Formula, Symmetry, Theory, Magnetisation [T], Spin polarisation at Fermi level [%]
Bi3Ca10Sb3, P-62m, r²SCAN+rVV10, 0.044, -20